First-principles data

DFT (PBEsol) gives zinc-blende CdSe [F-43m] (-0.8% uniaxial strain along [111]) (remark: without LO-TO splitting) a top optical phonon of 169 cm-1. Experiment gives unstrained CdSe (zincblende, F-43m) a zone-centre TO phonon of 169 cm⁻¹ (300 K).
r²SCAN+SOC gives Sn5Si3 [Pm, monoclinic] (remark: doubtful: it includes the strain energy of another functional's geometry) an energy of formation of 0.15 eV/atom.
HSE06 hybrid DFT gives NiCs2Br5 [I4mm, tetragonal] an energy of formation of -1.33 eV/atom.
PET-MAD-S 1.6 (machine-learned potential) predicts that AgYS2 [P-421m, tetragonal] has an elastic constant C44 of 30.98 GPa, a Poisson's ratio (Hill average) of 0.297, a longitudinal speed of sound in a polycrystal of 4.816 km/s, a transverse speed of sound in a polycrystal of 2.589 km/s and an elastic Debye temperature of 307.4 K.
r2SCAN meta-GGA gives Ga5P4Sb [R3m] a computed band gap of 0.24 eV.
evGW@r²SCAN gives B-type Sc2O3 a computed smallest direct gap of 6.734 eV. When Sc2O3 (cubic, Ia-3) is measured, the band gap is 6.0 eV.
PET-OMat-S (machine-learned potential) gives YCdAsSe [R3m, rhombohedral] a lowest optical phonon at the zone centre (negative if imaginary) of 21.86 cm⁻¹.
HSE06 hybrid DFT gives MgLa2 [C2/c] a computed band gap of 0.00 eV.